* VZnC [C2/m]: DFT (r2SCAN) V/N 10.9 Å^3/atom
* Ge2IrO6 [P-421m]: DFT (r2SCAN) V/N 9.8 Å^3/atom